r²SCAN+rVV10 predicts that a free-standing (011) slab of polar orthorhombic (Pca21) ZrO$_2$ with 8 cation layers (polar axis c, with 1 × (3 O replaced by 2 N) on each face per 38 Å² cell) (remark: not checked against measurements) has an avg. O bond length (O CN = 2, positive polar face) of 2.03 Å and a mean Bader partial charge on oxygen atoms bridging 2 cations at the face toward which the polarization points of -1.33 e.